First-principles data

RbMnSb (P4/nmm)
functional: rev-vdW-DF2+SOC
computed electronic band gap: 0.56 eV

WOBr4 (I4), -0.75% equibiaxial strain in (001)
functional: HSE06
computed electronic band gap: 1.77 eV

MgGa2Te4 (Fmm2)
functional: r2SCAN
computed electronic band gap: 0.94 eV

C7H9NO2S (P1), +0.75% equibiaxial strain in (100)
functional: rVV10
remark: doubtful: the cell isn't fully relaxed
computed electronic band gap: 3.95 eV

Pb3ZnS3Se (R3m)
functional: HSE06
computed electronic band gap: 0.57 eV

Pd2In3 (P-3m1), +2.4% equibiaxial strain in (0001)
functional: HSE06
computed electronic band gap: 0.00 eV

UBC (Cmcm)
functional: TM
computed electronic band gap: 0.00 eV

Lu2SSe2 (Imm2)
functional: PBEsol+D3(BJ)
computed electronic band gap: 1.36 eV

Ba4IrSe6 (R-3c)
functional: HSE06
computed electronic band gap: 0.00 eV

CaBiAsO6 (P312)
functional: HSE06
computed electronic band gap: 3.40 eV

HgVF6 (R-3)
functional: LDA
computed electronic band gap: 0.00 eV

Mn3CoFe6Ni6 (I4mm), uniaxial ε_[001] = +3%, ε⊥ = 0
functional: PBEsol
computed electronic band gap: 0.00 eV